Computed values

r2SCAN+rVV10 gives a surface O atom (bonded to Si, and to Si of the adsorbate; 3.3 Å below the adsorbate-free surface's top heavy atom) beside the adsorbed product of the step O-H* + SiMe3(NMe2) → O-SiMe3* + HNMe2 on (101)-oriented α-cristobalite SiO₂ with surface concentrations of 2.4 × 10¹⁴ OSi(CH3)3/cm² and 2.4 × 10¹⁴ OH/cm² (coverage 0.61 per nm²) (remark: one of several forms of this termination; the product may have lower forms) an interatomic distance between bonded O and Si atoms of 1.60 Å and a length of the O-Si bond to the adsorbed species of 1.66 Å.